Computed values

Crystal	Space group	Theory	Result	experimental value
trigonal Os₆WCr	P3̄m1	MACE-MPA-0 (machine-learned potential)	elastic constant C44 187.1 GPa; maximum zone-centre vibrational frequency of the computational cell 224.9 cm-1; Poisson's ratio νH in the Hill approximation 0.264; polycrystalline longitudinal sound velocity 5.799 km s⁻¹; shear sound speed (polycrystalline) 3.286 km s⁻¹; θD from elastic constants 448.8 K	-
Zr3Co2Cu	P4/mmm	EAM (force field)	elastic constant C44 74.09 GPa; Poisson's ratio νH in the Hill approximation 0.346; polycrystalline longitudinal sound velocity 4.850 km s⁻¹; shear sound speed (polycrystalline) 2.355 km s⁻¹; θD from elastic constants 311.8 K	-
hexagonal lead sulfide	P6₃/mmc	GGA-PBEsol	elastic constant C44 40.57 GPa; Poisson's ratio νH in the Hill approximation 0.302; polycrystalline longitudinal sound velocity 3.494 km s⁻¹; shear sound speed (polycrystalline) 1.861 km s⁻¹; θD from elastic constants 208.9 K	PbS (Fm-3m): Debye temperature 228 K; PbS (NaCl type, Fm-3m): transverse speed of sound 1910 m/s; PbS (galena, Fm-3m): Poisson's ratio 0.28 (isotropic mean value for mineral), longitudinal speed of sound 3.77 km/s (mean value for mineral)
tetragonal GaRu₄Ti₅	P4/mmm	PET-OMat-S (machine-learned potential)	elastic constant C44 85.55 GPa; Poisson's ratio νH in the Hill approximation 0.293; polycrystalline longitudinal sound velocity 6.077 km s⁻¹; shear sound speed (polycrystalline) 3.290 km s⁻¹; θD from elastic constants 444.7 K	-
CoPdNi2	P-6m2	SevenNet-0 (machine-learned potential)	elastic constant C44 48.40 GPa; Poisson's ratio νH in the Hill approximation 0.358; polycrystalline longitudinal sound velocity 5.356 km s⁻¹; shear sound speed (polycrystalline) 2.518 km s⁻¹; θD from elastic constants 366.8 K	-
hexagonal Al₄BaO₇	P6₃/m	GGA-PBEsol	elastic constant C44 82.69 GPa; maximum zone-centre vibrational frequency of the computational cell 876.4 cm-1; Poisson's ratio νH in the Hill approximation 0.267; polycrystalline longitudinal sound velocity 8.044 km s⁻¹; shear sound speed (polycrystalline) 4.537 km s⁻¹; θD from elastic constants 664.4 K	-
Zr2NiAu3Al2	P3m1	EAM (force field)	elastic constant C44 19.28 GPa; Poisson's ratio νH in the Hill approximation 0.458	-
Sc5Bi3S	P63/mcm	MACE-MPA-0 (machine-learned potential)	elastic constant C44 32.21 GPa; Poisson's ratio νH in the Hill approximation 0.293	-